According to RPBE//rev-vdW-DF2, CH on HfN(100) with mixed Hf/N termination (1.03 nm² cell) (remark: not checked against measurements; the program warned about an electronic state) has a ΔE<sub>f</sub> per adsorbate at 1.0 nm^-2 vs. CH<sub>4</sub>(g) and H<sub>2</sub>(g), mean of 2.53 eV, a ΔE<sub>f</sub> per adsorbate at 5.8 nm^-2 vs. CH<sub>4</sub>(g) and H<sub>2</sub>(g), mean of 2.41 eV, a ΔE<sub>f</sub> per adsorbate at 7.8 nm^-2 vs. CH<sub>4</sub>(g) and H<sub>2</sub>(g), mean of 2.39 eV, a ΔE<sub>f</sub> per adsorbate at 8.8 nm^-2 vs. CH<sub>4</sub>(g) and H<sub>2</sub>(g), mean of 2.47 eV and a ΔE<sub>f</sub> per adsorbate at 9.7 nm^-2 vs. CH<sub>4</sub>(g) and H<sub>2</sub>(g), mean of 2.60 eV. At the r2SCAN+rVV10//rev-vdW-DF2 level, solid Sc(C5HMe4)2(BH4) (C5HMe4 has SMILES Cc1c(C)c(C)[cH-]c1C) (molecular crystal, space group P21/c, 4 formula units per primitive cell) (remark: the same calculation in rev-vdW-DF2 missed its lab check on differences between like compounds) shows an electronic sublimation energy (no vibrational corrections) of 133.3 kJ/mol and an enthalpy of sublimation at 298 K, estimated as the static sublimation energy minus 2RT of 128.4 kJ/mol. At the scalar-relativistic MP2 level, an isolated pair of neutral Na and Cd atoms (lowest electronic state found, relative to the separate atoms) (remark: not checked against measurements) shows an interaction potential at an internuclear distance of 1.8 Å of 4.604 eV, an interaction potential at an internuclear distance of 2 Å of 2.474 eV, an interaction potential at an internuclear distance of 2.2 Å of 1.325 eV, an interaction potential at an internuclear distance of 2.4 Å of 0.693 eV, an interaction potential at an internuclear distance of 2.6 Å of 0.349 eV and an interaction potential at an internuclear distance of 2.8 Å of 0.167 eV. According to DFT-HSE06, Al on Ba's site in tetragonal BaTiO3 in P4mm (remark: the perfect host is probably unstable at 0 K) has a distance between Al and its nearest neighbor O in the +1 charge state of 1.81 Å, an off-center distance of the Al dopant, charge state +1 of 1.42 Å, a distance between Al and its nearest neighbor O in the 0 charge state of 1.81 Å and an off-center distance of the Al dopant, charge state 0 of 1.42 Å. At the HSE06-D3(BJ)//r2SCAN+rVV10 level, the reaction O-H* + HfCpCl3 → O-Hf(C5H5)Cl2* + HCl (HfCpCl3 = trichloro(cyclopentadienyl)hafnium) at a full inhibitor layer of bis(dimethylamino)dimethylsilane (bound by SiMe2(NMe2)2 + H* → SiC4H12N* + C2H7N; 2.1 per nm²) on amorphous SiO<sub>2</sub> with 4.1 OH/nm² (1.45 nm² cell) (remark: not checked against measurements; one patch of a glass that a learned potential made; the slab has a lower form) shows a transition-state energy relative to the separated reactants of 0.33 eV, an activation barrier from the adsorbed state of 1.20 eV, a ΔE<sub>TS</sub>, inhibited minus uninhibited surface, each at its best site of 0.83 eV, an E(adsorbed products) − E(separated reactants) of 0.31 eV and a reaction energy from the separated reactants to the separated products of 0.38 eV. At the DFT-HSE06 level, the point defect Ti<sub>i</sub> in wurtzite gallium mononitride (net spin 0 μB at charge +4 and 1 μB at charge +3) (remark: an unsure charge correction; from an extrapolated curve; such barriers missed their lab check, and real ones can be far lower) shows an electron capture barrier E<sub>b</sub> (classical, CCD, initial charge state q = +4) of 1.06 eV. At the r2SCAN on r2SCAN+rVV10 geometries level, reacted F2 (split into HF (with H from the slab, with no bond to the surface) and F (on Al)) on (0001) face of AlN with three quarters of its outermost aluminum atoms bound to NH<sub>2</sub> and the remainder to NH<sub>3</sub> (coverage 1.00 per nm²) (remark: the slab has an unscreened polarization field; other products may be lower) shows an E<sub>vac</sub>(with adsorbate) − E<sub>vac</sub>(without adsorbate) of 0.76 eV. According to DFT-r2SCAN, the N<sub>Si</sub>-In<sub>Si</sub> complex in c-elemental silicon (charge 0, C3v symmetry, local vibrational mode: the only one, 2-fold degenerate) has a wave number within the harmonic approximation of 562 1/cm, an ω<sub>harm</sub> (64-site cell, 1 k-point) of 552 1/cm and a ν̃_harm (¹⁴N → ¹⁵N at the defect's N) of 548 1/cm. At the DFT-r2SCAN level, polar orthorhombic (space group No. 29, Pca2_1) ZrO<sub>2</sub> containing Mo on 12.5% of cation sites and compensating cation-site vacancies on 6.25% of cation sites (stress-free, one quasi-random Zr26Mo4O64 cell, lowest unconstrained path found for polarization reversal in 32 formula units) (remark: not checked against measurements) shows a barrier height for polarization switching of 9.0 meV per formula unit. At the HSE06 on r2SCAN geometries level, an In atom (neighbours O at 2.09, 2.10, 2.13 and 2.29 Å; nearest metal Ga at 3.10 Å; 1.94 Å from the defect) with the most spin in its sphere at an O vacancy (charge +1; the missing O was bonded to 1 In and 2 Ga; nearest metals Ga at 1.7 Å, In at 1.9 Å, Ga at 2.5 Å, Ga at 3.3 Å and In at 3.4 Å) in amorphous In-Ga oxide (In:Ga = 1:1) (remark: a learned potential made the glass; this form is never the stable one in HSE06) shows a l = 0 component of the spin population in the atom's PAW augmentation sphere of 0.080 electrons, a p component of the local spin magnetization in the PAW sphere of 0.083 electrons and a local d spin magnetization in the PAW sphere of 0.010 electrons. According to CCSD(T)//ωB97X-D3(BJ), gaseous BClBr2 (name: dibromochloroborane) has a vertical ionization energy of 10.83 eV and an adiabatic ionization energy (AIE) of 10.53 eV. According to HSE06+D3(BJ), an O dangling bond (back-bonded to two Al atoms) with added H near the amorphous Al<sub>2</sub>O<sub>3</sub>/monolayer MoS<sub>2</sub> interface (2.0 Å into the amorphous Al2O3 from interface 2) (remark: one site in one model; a lower structure may be missing; a lower state of another sort isn't counted; not checked against measurements) has a binding energy (positive if bound) relative to interstitial H 6.5 Å into the amorphous Al2O3 (Fermi level at mid-gap of monolayer MoS2) of 1.53 eV and a binding energy (positive if bound) relative to interstitial H 6.5 Å into the amorphous Al2O3 (Fermi level at the CBM of monolayer MoS2) of 1.53 eV. At the r2SCAN with semicore states level, a Zn atom (bonded to 4 O at 1.87 to 2.07 Å) in a-InZnO (In:Zn = 1:3) (defect-free, quenched sample 4) (remark: such values missed their lab check; a learned potential made the glass) shows a ⁶⁷Zn quadrupolar coupling constant C_Q of -21.7 MHz. According to transition-state theory on rev-vdW-DF2//r2SCAN+rVV10, the reaction [C2H3O2]* + Ru(tmm)(CO)3 → [C2H3O2]Ru(tmm)(CO)2* + CO (Ru(tmm)(CO)3 = tricarbonyl(trimethylenemethane)ruthenium) at a full inhibitor layer of acetic acid (bound by AcOH + OH* → C2H3O2* + H2O; 5.7 per nm²) on wurtzite CoO(0001) with 5.7 bridging OH per nm² (a model of cobalt's native oxide) (1.40 nm² cell, gas at 10 Pa) (remark: not checked against measurements; an unconfirmed saddle; this method nearly closes the oxide's gap; with estimated vibrations) has a log10(net TOF / s⁻¹) at 150 °C, without competing reactions of -23.0, a log10(net TOF / s⁻¹) at 250 °C, without competing reactions of -18.7 and a log10(net TOF / s⁻¹) at 350 °C, without competing reactions of -15.8. According to transition-state theory on optB88-vdW//r2SCAN+rVV10, the reaction Mo(PhEt)2 → Mo(PhEt)* + PhEt (Mo(PhEt)2 = bis(ethylbenzene)molybdenum) on a-Si<sub>3</sub>N<sub>4</sub> slab terminated by NH<sub>2</sub> (4.3 nm⁻²) and NH (4.3 nm⁻²) (1.16 nm² cell, gas at 10 Pa) (remark: r2SCAN+rVV10 missed its lab check on sticking probabilities; a lower path may exist; an upper limit; crowded by its periodic images; from a constrained structure, not a true saddle; its edge-sharing tetrahedra may be unusually reactive; one patch of a glass that a learned potential made; the slab has a lower form; with estimated vibrations) has an Arrhenius activation energy E<sub>a</sub> with the adsorbed state as initial state, T = 250 °C of 1.78 eV and a log10(k/s⁻¹) from the adsorbed state at 250 °C of -6.1. At the PBE0-D3(BJ)/SMD//B3LYP-D4 with no outer waters and a literature proton hydration energy level, the aqueous equilibrium [BF2(OH)2]⁻ ⇌ [BOF2(OH)]²⁻ + H⁺ (remark: the same calculation in ωB97M-V/SMD missed its lab check; the method's mean absolute error on like measurements is 4.1 log units) shows a negative base-10 logarithm of the acid dissociation constant at 25 °C of 30.5.